Computed values

Within rev-vdW-DF2, atomic F on the Ni-terminated δ-Ni2Si(100) surface (axes b < a < c, the most weakly bound atom of an adsorbed layer of 9.6 F atoms/nm² (5 per cell), with the others left on the surface, most stable site) (remark: the layer reconstructs the surface, and other reconstructions may be lower; metastable, as a structure with another adatom moved lies lower) is found to have a vibrational frequency of F in the fixed host (lowest of three modes) of 109 cm⁻¹, a vibrational frequency of F in the fixed host (middle of three modes) of 278 cm⁻¹ and a vibrational frequency of F in the fixed host (highest of three modes) of 511 cm⁻¹.
Within TASK on r²SCAN geometries, InGaZnO4 (space group R3m) doped with 1.4×10²¹ cm⁻³ V on 11.1% of the In sites (periodically doped crystal, Ga and Zn segregated by layer, neutral dopants in a Cs configuration, cell held at the pristine r2SCAN size and shape, no spin-orbit interaction) (remark: not checked against measurements; another form is close in energy, and other methods may prefer it; the relaxation didn't fully converge) is found to have a calculated mean energy of the second-lowest majority-spin V d level in the gap (above the valence band edge) of 2.62 eV, a calculated bottom of the second-lowest majority-spin V d level in the gap (above the valence band edge) of 2.61 eV, a calculated top of the second-lowest majority-spin V d level in the gap (above the valence band edge) of 2.63 eV, a filling of the second-lowest majority-spin V d level in the gap of 0.0 % and a share on V of the second-lowest majority-spin V d level in the gap of 90 %.
Within LDA on r²SCAN+rVV10 geometries, a free-standing (001) film of 6 cation layers cut from polar orthorhombic (Pca21) ZrO2 (polar axis c, 1×2 cell, with 2 × (OH⁻ added on the positive face and H⁺ added on the negative face), doped with 1 Be for Zr and 1 O vacancy per 53 Å² cell, dopants in the outermost cation layer at the polarization's positive face) (remark: the same calculation in r2SCAN+rVV10 missed its lab check; includes a lasting rearrangement of the host; includes a rearrangement of a face with the dopants in the middle) is found to have a segregation energy from the film's middle (negative if favorable) of -0.679 eV per Be.
Within HSE, the C-Sc pair (C_i–Sc_Si) in 4H-SiC (at the k site of the Si sublattice, magnetization 1 μB (charge state 0) and 0 μB (charge state -1), metastable geometry in charge state -1) (remark: such barriers missed their lab check, and real ones can be far lower) is found to have a classical capture barrier from the configuration-coordinate curves (electron capture at charge 0) of 0.14 eV, a Marcus capture barrier (electron capture at charge 0) of 0.12 eV and a Marcus capture barrier (hole capture at charge -1) of 0.94 eV.
Within GGA-PBEsol, the band of the antisymmetric Hf-Cl stretch of Cl bonded to Hf (one mode per cell) at the reacting site after the step Sn-O-H* + HfCl4 → Sn-O-HfCl3* + HCl (earlier: SnCl4 binds at O-H and loses Cl as HCl, then H2O replaces the grafted group's Cl with OH, releasing HCl (three times)) on α-cristobalite SiO2(101) with 4.9 single silanols per nm² (1.6 nm² cell) (remark: not checked against measurements; the product may have lower forms; less sure, as it couples to atoms that were held) is found to have an infrared intensity (per cell, field normal to the surface) of 0.1 km/mol.
Within HISS, the N-Ti pair (N_i–Ti_Hf) in monoclinic HfO2 [P21/c, monoclinic] (total spin moment of 1 μB in the -2 charge state and 0 μB in the -3 charge state, with a metastable structure in the -2 charge state) (remark: one charge is never the lowest (negative U); the same atoms are lower as another defect; such values missed their lab check) is found to have an emission width at 0 K (electron capture at charge -2) of 0.50 eV.
An O atom (bonded to 4 In at 2.21 to 2.25 Å) in amorphous form of In2O3 (melt-quench model no. 7, without defects) was studied in HSE06 on r²SCAN geometries (remark: such values missed their lab check; a learned potential made the glass), where its quadrupole coupling C_Q of ¹⁷O equals 2.43 MHz.
The Ta_Mo-O_i pair in Mo [Im-3m, cubic] (periodic simulation cell of 108 sites) was studied in r²SCAN, where its Ta-O distance (in the most stable configuration found) equals 2.12 Å.
a free-standing ZrO2 slab (parent phase: polar orthorhombic Pca21, orientation: (101), cation layers: 8) (c as the polar axis, 1×2 slab, 1 O²⁻ removed from the negative side and placed on the positive side in each 74 Å² cell) was studied in r²SCAN+rVV10 (remark: not checked against measurements; the bare film is only metastable), where its energy change from the bare film (per pair of charges put on the faces, negative if favorable) equals -1.742 eV and its change in ionisation energy from the bare film (from the bulk band edge, mean of both faces) equals -0.23 eV.
Within r²SCAN+rVV10, monoclinic (P21/c) Hf0.5Zr0.5O2 with Sc on 9.38% of the cation sites and P on 9.38% of the cation sites (stress-free, one quasi-random Hf13Zr13Sc3P3O64 cell) (remark: not checked against measurements) is found to have a shortest edge of the pseudocubic cell of 5.127 Å, a middle edge of the pseudocubic cell of 5.193 Å and a longest edge of the pseudocubic cell of 5.357 Å.
Within r²SCAN+rVV10, the reaction TiCl4 → TiCl3* + Cl* (dissociative adsorption) on TiN(100) surface without adsorbates (1.16 nm² supercell) (remark: this method missed its lab check on barriers; a structure isn't fully relaxed) is found to have an activation barrier (from the adsorbed state) of 1.26 eV, a transition-state energy (relative to the separated reactants) of -3.13 eV and a reverse barrier of 0.20 eV.
Within r²SCAN ΔSCF, an O atom (neighbours Ga at 1.86 Å (which has 5 O), In at 2.15 Å (6 O), In at 2.15 Å (6 O), In at 2.27 Å (6 O)) in indium gallium oxide (amorphous, 3 In per 1 Ga) (melt-quench model no. 6, without defects) (remark: not checked against measurements; a learned potential made the glass) is found to have a core-level O 1s binding-energy shift (relative to its element's mean in the defect-free film) of 0.18 eV.
A vacancy of S next to a vacancy of Zn in zinc-blende ZnS [F-43m] (charge -2) was studied in r²SCAN, where its Bader charge of Zn (mean over 3 atoms 2.5 Å from the defect's centre) equals 0.66 e, its Bader charge of S (mean over 3 atoms 2.8 Å from the defect's centre) equals -0.91 e, its Bader charge of S (mean over 6 atoms 3.8 Å from the defect's centre) equals -0.94 e and its Bader charge of Zn (mean over 6 atoms 3.9 Å from the defect's centre) equals 0.92 e.
Within rev-vdW-DF2//r²SCAN+rVV10, the reaction Y(PMe3)* + 3 F* → Y vacancy + YF3(PMe3)(g) at a top Y atom (originally bonded to 3 O and 3 F) on fluorine-terminated bixbyite-type Y2O3(111) with a F surface density of 3.1 nm⁻² (1.94 nm² supercell) (remark: not checked against measurements; a state may be metastable) is found to have a desorption energy of the etch product of 7.32 eV.
Within PBEsol on r²SCAN geometries, Rh migration by the interstitial mechanism in IrSi [Pnma] (axes b < a < c) (remark: not checked against measurements) is found to have a migration barrier (along [010]) of 1.53 eV, a migration barrier (in all three dimensions) of 2.51 eV, a solution energy at the highest saddle (against bulk Rh) of 3.34 eV, an energy of the true interstitial above the lowest form, where it takes a host atom's site of 0.00 eV and a migration barrier as a true interstitial, never resting on a host atom's site of 2.19 eV.
An interstitial Ca atom in sinoite (Si2N2O) (most stable configuration on the diffusion path) was studied in r²SCAN (remark: not checked against measurements), where its relaxation volume (charge +2, Fermi level at the valence band top) equals 0.6 Å³ and its relaxation volume (charge +2, Fermi level at the conduction band bottom) equals 21.9 Å³.
Within r²SCAN on r²SCAN+rVV10 geometries, a surface Si atom (bonded to Si and Ge, and to 2 O of the adsorbate; 0.4 Å below the adsorbate-free surface's top heavy atom) beside reacted H2O2 (split into OH (on Ge and Si) and OH (on Si)) on clean p(2×2)-reconstructed Si0.5Ge0.5(100) surface with asymmetric dimers (areal coverage of 0.82 per square nanometer) (remark: one random arrangement of the alloy; other products may be lower) is found to have a Bader charge of Si (ground state) of 1.51 e and a Bader charge of Si (with the core hole, counting its charge) of 1.02 e.
Within r²SCAN on HSE06 geometries, the Zr-Mg pair (Zr_Al–Mg_Al) in α-Al2O3 (charge -1, spin 1/2, about C1 symmetry, nucleus: Al with 6 O at 1.84 to 2.01 Å, 3.52 Å from the atom with the most spin) is found to have a quadrupole coupling eQVzz/h of ²⁷Al of -5.69 MHz and a net spin on the atom (in its Voronoi cell) of 0.005 electrons.
Within HSE, Ca on the Ga site in wurtzite GaN (charge +1, spin 1, about Cs symmetry, nucleus: Ca with 4 N at 2.19 to 2.26 Å, part of the defect, 2.26 Å from the atom with the most spin) (remark: the isotropic part lacks core polarization) is found to have an isotropic ⁴³Ca hyperfine coupling a of -16.0 MHz and an axial ⁴³Ca hyperfine coupling b (A∥ = a + 2b) of 3.00 MHz.
The recoil ejection of H from the surface of H-passivated Si(110) (one H per top-layer Si) (4.133 eV recoil of the topmost H atom (1 H-Si bond to the surface) at 50° to the outward normal, random open azimuth, 1.25 nm² supercell, 0 K, one trajectory) was studied in r²SCAN molecular dynamics, where its rise of the H (at 3.42 fs) equals 0.54 Å, its rise of the H (at 10.81 fs) equals 1.01 Å, its rise of the H (at 30.18 fs) equals 1.51 Å, its rise of the H (at 50.49 fs) equals 2.00 Å and its rise of the H (at 79.04 fs) equals 2.50 Å.
the aqueous-phase complexation reaction Ru(OH)4(H2O)2 + HSO4⁻ + H⁺ ⇌ RuO(SO4)(H2O)4 + H2O (ligand, in any protonation state: sulfate) was studied in ωB97M-V/SMD//B3LYP-D4 with 12 explicit outer waters (remark: not checked against measurements, and ωB97M-V/SMD's mean absolute error on binding constants is 2.5 log units), where its log10 of the equilibrium constant at 25 °C equals 4.1 and its standard Gibbs energy of reaction at 25 °C equals -23.4 kJ/mol.
Within rev-vdW-DF2, the dissociation of adsorbed AlH(CH3)2 into adsorbed AlH(CH3) and CH3 on the Al/Rh-terminated RhAl(110) surface bearing 5.9 Cl atoms per nm² (supercell area of 1.01 nm²) (remark: this method missed its lab check on clean surfaces' barriers; a bond is so stretched that an adsorbate may be little more than its pieces; the layer rearranges into a higher form than its reference, and a lower one may exist; it may split as it lands; no saddle, and the path may rise further) is found to have an energy of the proposed path's top above the adsorbed reactant of 0.37 eV.
adsorbed SiCl on CoSi(100) (mixed Co/Si termination, O precoverage 10.2 nm⁻²) (supercell area of 1.17 nm²) was studied in rev-vdW-DF2 (remark: this method missed its lab check on clean surfaces; the surface itself rearranges; the layer rearranges into a lower form than its reference; an adsorbed state may be short-lived; may include a further rebuilding of the surface), where its change in adsorption energy from the clean surface (positive if weaker) equals -0.09 eV.
Within PBEsol at r²SCAN's lattice, the H-W pair (H_i–W_Hf) in hafnium zirconium oxide HfZrO4 [Pc, monoclinic] (polar orthorhombic phase, Hf and Zr in alternate (001) planes, charge -1, C1 symmetry, local vibrational mode: the 3rd highest of 3) is found to have a harmonic wavenumber of 871 cm-1.